Computed values

Si on Hf's site next to a vacancy of O in HfO2 (Pca21) (charge -1, spin 1/2, on the O site with 3 Hf at a mean 2.10 Å, about C1 symmetry) was studied in PBEsol on HSE06 geometries (remark: the electron may be partly the host's own), where its sum of Hf atomic spin populations equals 0.23 electrons, its sum of O atomic spin populations equals 0.33 electrons and its sum of Si atomic spin populations equals 0.44 electrons.